Simulation summary

EuZn(OH)$_{4}$·H$_{2}$O [P$\bar{1}$] was studied in r2SCAN, where its energy of formation equals -1.48 eV/atom.
Within r²SCAN+rVV10, CeBr8 [C2/c] is found to have a mean Bader charge (Ce) of 2.03 e and a mean Bader charge (Br) of -0.25 e.
Cs$_{2}$TlInCl$_{4}$ [P2/m] was studied in r²SCAN+rVV10, where its electrons per atom (filled shells, Cs 5p) equals 6.0, its band centre from the valence band top (filled shells, Cs 5p) equals -7.52 eV, its electrons per atom (filled shells, Tl 6s) equals 1.9, its band centre from the valence band top (filled shells, Tl 6s) equals -3.70 eV, its electrons per atom (filled shells, Tl 6p) equals 0.7 and its electrons per atom (filled shells, In 5s) equals 1.9.
Within r2SCAN, Nb4InC2N [P-6m2] is found to have an interband ε2 (0.5 eV) of 52, an interband ε2 (0.75 eV) of 46, an interband ε2 (1 eV) of 22, an interband ε2 (1.25 eV) of 20, an interband ε2 (1.5 eV) of 20 and an interband ε2 (2 eV) of 21.